[PET-OMAD-S+D3(BJ) (machine-learned potential)] In2Ga2SSe3 (space group R3m), +1.6% biaxial strain in the (0001) plane: E_strained − E_unstrained = 3.819 meV atom⁻¹, average of the two in-plane principal stresses (tension taken as positive) = 1.493 GPa